With optB88-vdW, we obtain for Cs2MgGeCl6 (Fm-3m) (remark: doubtful: it includes the strain energy of another functional's geometry) a ΔE_f of -1.93 eV per atom.
Calculations on Ag₈Al (I4/mmm, #139) with mBEEF (remark: doubtful: it includes the strain energy of another functional's geometry) yield a ΔE_f of -0.05 eV per atom.
Calculations on Mo3PtGeSi3 (P4mm) with PBEsol yield a ΔE_f of -0.22 eV per atom.
With PBEsol, we obtain for Li₂GaBTe₄ (I-4, #82) a ΔE_f of -0.37 eV per atom.